Calculated properties

Ge5Si4C [Cm, No. 8] by r2SCAN meta-GGA → a-axis lattice constant 6.572 Å, b-axis length 3.794 Å, cell length c 15.74 Å
Ag3CuIn4Te8 [P-4], Ge substituting for In (site 2 of 3), 1 in 8 by r2SCAN meta-GGA → a-axis lattice constant 6.426 Å, cell length c 12.78 Å, average distance from the dopant site to its 4 nearest neighbors 2.769 Å, lattice volume change on a per-atom basis -0.415 %
CaZnIn [Pnma, No. 62], cadmium-for-indium substitution (CdIn), substituted fraction x = 1/8 by r2SCAN meta-GGA → a-axis lattice constant 7.444 Å, b-axis length 4.679 Å, cell length c 8.135 Å, average distance from the dopant site to its 10 nearest neighbors 3.112 Å, lattice volume change on a per-atom basis -0.097 %
Ta6CrRu [I4/mmm, No. 139], manganese-for-ruthenium substitution (MnRu), substituted fraction x = 1/4 by r2SCAN meta-GGA → a-axis lattice constant 4.481 Å, cell length c 13.16 Å, average distance from the dopant site to its 8 nearest neighbors 2.688 Å, lattice volume change on a per-atom basis -0.464 %